DFT results

reaction Ni(CH3CH(CH2)NC(CH3)NCH(CH3)CH3)(iPr-amd)* → Ni(iPr-amd)* + CH3CH(CH2)NC(CH3)NCH(CH3)CH3* on Al/Ni-terminated NiAl(110), iPr-amd: N,N'-diisopropylacetamidinate by rev-vdW-DF2 -> breaking Ni-N bond distance at the TS 2.30 Å, ν$_{imag}$ of the transition state (magnitude, slab frozen) 81 cm^-1, net atomic Bader charges summed over the adsorbate in the transition state -2.37 e, E$_{ZPE}$(TS) − E$_{ZPE}$(IS) 0.01 eV